Simulation summary

## Ca-substituted polar orthorhombic Hf$_{0.5}$Zr$_{0.5}$O$_{2}$ with Ca on 3.12% of cation sites and 1.56% of the O sites vacant to compensate it, film orientation (001), biaxial strain +1%, one Zr$_{16}$Hf$_{15}$CaO$_{63}$ SQS, switching path: uniform, polar ↔ spacer layer swap
r²SCAN results
remark: not checked against measurements
polarization reversal barrier: 22.4 meV per formula unit
energy of the polarization-reversed state with respect to the starting state, for a fixed dopant arrangement: 12.2 meV per formula unit
spontaneous polarization P$_{s}$ (half the switched charge along c): 44.1 μC/cm²

## wurtzite-structure Al$_{0.67}$Sc$_{0.33}$N with 8.33% of its cation sites occupied by Y, (0001) film, in-plane biaxial strain +1%, a single quasi-random Al$_{28}$Sc$_{16}$Y$_{4}$N$_{48}$ configuration, best (lowest) unconstrained path found for reversing P in 48 f.u.
GGA-PBEsol results
remark: not checked against measurements
polarization reversal barrier: 47.9 meV per formula unit